Computed values

r2SCAN meta-GGA gives TaFeGe (P-62m, #189) a magnetic moment of 0.62 μB/atom.

PET-MAD-S 1.6 (machine-learned potential) predicts that Mo2Ga (P63/mmc) (remark: without LO-TO splitting) has a highest zone-center phonon of 277 cm-1.